Simulation summary

monoclinic hafnium oxide in #14, carbon–vacancy complex (C_{O}–v_{O}), charge -1, spin 1/2, on the O site with 4 Hf at a mean 2.20 Å and the O site with 3 Hf at a mean 2.08 Å, about C1 symmetry, nucleus: Hf with 6 O at 2.03 to 2.24 Å, with the most spin
functional: HSE06 hybrid DFT
remark: hardly checked against measurements for such a metal; the orbital term is left out, and may be large; the isotropic part lacks core polarization
¹⁷⁷Hf HFC principal value Aii (lowest in magnitude): 205 MHz
¹⁷⁷Hf principal hyperfine coupling constant (middle by magnitude): 211 MHz
hafnium-177 hyperfine interaction tensor eigenvalue farthest from zero: 251 MHz